Computed values

## orthorhombic scandium monoxide (ScO) (space group Pmmn, no. 59)
r²SCAN results
11 component of the elastic stiffness tensor in Voigt notation: 225 GPa
12 component of the elastic stiffness tensor in Voigt notation: 76.0 GPa
13 component of the elastic stiffness tensor in Voigt notation: 105 GPa
22 component of the elastic stiffness tensor in Voigt notation: 244 GPa
23 component of the elastic stiffness tensor in Voigt notation: 89.0 GPa
33 component of the elastic stiffness tensor in Voigt notation: 207 GPa

## tetragonal Al5FeMn4 (space group P4/mmm, no. 123)
r²SCAN results
11 component of the elastic stiffness tensor in Voigt notation: 235 GPa
12 component of the elastic stiffness tensor in Voigt notation: 27.1 GPa
13 component of the elastic stiffness tensor in Voigt notation: 79.9 GPa
33 component of the elastic stiffness tensor in Voigt notation: 119 GPa
44 component of the elastic stiffness tensor in Voigt notation: 112 GPa
66 component of the elastic stiffness tensor in Voigt notation: 59.2 GPa

## orthorhombic Rh2MnSr2 (space group Immm, no. 71)
r²SCAN results
44 component of the elastic stiffness tensor in Voigt notation: 22.3 GPa
55 component of the elastic stiffness tensor in Voigt notation: 24.8 GPa
66 component of the elastic stiffness tensor in Voigt notation: 34.9 GPa

## Cs2C2O4 (space group P21/c)
r²SCAN results
11 component of the elastic stiffness tensor in Voigt notation: 36.4 GPa
12 component of the elastic stiffness tensor in Voigt notation: 17.4 GPa
13 component of the elastic stiffness tensor in Voigt notation: 14.9 GPa
22 component of the elastic stiffness tensor in Voigt notation: 34.8 GPa
23 component of the elastic stiffness tensor in Voigt notation: 17.8 GPa
33 component of the elastic stiffness tensor in Voigt notation: 40.2 GPa